DFT results

YSc<sub>4</sub>In<sub>3</sub>N<sub>8</sub> (P2/m, monoclinic), Lu substituting for Sc (site 2 of 2), 1-in-12 replacement / BEEF-vdW (remark: doubtful: it includes the strain energy of another functional's geometry) / ΔE<sub>sub</sub> 0.25 eV
SnGe<sub>2</sub>Si<sub>4</sub> (C2, monoclinic), P substituting for Si (site 2 of 8), 1-in-16 replacement / HSE / ΔE<sub>sub</sub> 0.54 eV
BaSe3 (Cmcm), I substituting for Se (5-fold site), 1 in 24 / GGA-PBEsol / ΔE<sub>sub</sub> -0.63 eV
L12 Fe<sub>3</sub>Pt, Bi substituting for Fe, 1-in-24 replacement / PET-OMat-S (machine-learned potential) / ΔE<sub>sub</sub> 1.56 eV